First-principles data

CoSi₂(111) without adsorbates, its outer trilayer consisting of one Co plane between two Si planes, I atom (in HfI3; bonded to Hf, and to Si of the surface; one of 2 alike) of reacted HfI4 (split into HfI3 (on Co and Si) and I (on Co and Si)), coverage 0.91 per nm² | r2SCAN on r2SCAN+rVV10 geometries (remark: other products may be lower) | ground-state partial charge on I from Bader analysis: -0.42 e | Bader charge of I with the core hole (hole charge included): 0.02 e | increase in the adsorbate's Bader electron population with the core hole (an overestimate of the charge transfer): 0.72